| Crystal | Space group | Functional | Result |
|---|---|---|---|
| K1 Na3 Pa2 S6 | C2/m, no. 12 | r²SCAN shifted to the HSE06 gap | theoretical E<sub>onset</sub> − E<sub>g</sub> 0.08 eV; photon energy hν at the 10 per micron onset of direct absorption 4.63 eV; coefficient of direct absorption for 589 nm light 0.65 per μm; photovoltaic efficiency limit of a 0.5 μm film from direct optical transitions 17.6 % |
| C<sub>36</sub>H<sub>30</sub>Cl<sub>6</sub>Te<sub>3</sub> | R-3, no. 148 | r²SCAN+rVV10 | E<sub>hull</sub> 170 meV atom⁻¹; E<sub>coh</sub> 4.88 eV atom⁻¹; crystallographic density D<sub>x</sub> 1.94 g/cc; energy of formation including the spin-orbit interaction -0.039 eV atom⁻¹ |
| SrNiBi3 | Pmn21 | r²SCAN+rVV10 | absorptive part of the interband relative permittivity at 0.5 eV 77; absorptive part of the interband relative permittivity at 0.75 eV 43; absorptive part of the interband relative permittivity at 1 eV 37; absorptive part of the interband relative permittivity at 1.25 eV 32; absorptive part of the interband relative permittivity at 1.5 eV 24; absorptive part of the interband relative permittivity at 2 eV 20 |
| B2 P1 Ta3 | P6<sub>3</sub>/mmc, no. 194 | r2SCAN meta-GGA | theoretical band gap in the presence of spin-orbit coupling 0.00 eV |
| PuSe2Br2 | P-1 | r²SCAN+rVV10 | conduction-band mass along the layers 36 m₀; electron effective mass for density of states calculations 16 m₀; electron effective density of states (Nc) at room temperature 1.7e+21 cm^-3; CB1–CB2 separation within the CBM spin channel 0.01 eV; in-plane m<sub>h</sub>* 49 m₀; valence-band density-of-states effective mass 14 m₀ |
| Ba1 In4 Pt2 Rh1 | R-3m, no. 166 | r2SCAN meta-GGA | formation energy per atom -0.61 eV atom⁻¹ |
| In4 Pd15 Y1 | P4/mmm, no. 123 | r2SCAN meta-GGA | unscreened plasma energy of the conduction electrons 3.80 eV; lowest principal unscreened plasma frequency 2.82 eV; plasmonic figure of merit −ε′/ε″ at 633 nm 0.19; solar absorptance of an opaque sample 39 %; VLT (10 nm film) 21 %; hyperbolic window width 0.00 eV |
| Al1 Ca1 Ga1 | P-6m2, no. 187 | r2SCAN meta-GGA | Re(ε) at 633 nm 0.41; imaginary relative permittivity (2nk) at 633 nm 31 |